DFT results

## MnCr2S4 in C2/m, #12
DFT (r2SCAN) results
first-order pressure coefficient of the electronic gap: -42.5 meV/GPa
theoretical band gap volume deformation potential: 2.97 eV
theoretical direct-gap volume deformation potential a_V: 3.59 eV
logarithmic volume derivative of the magnetic moment: 0.35
inverse volume compressibility: 70.1 GPa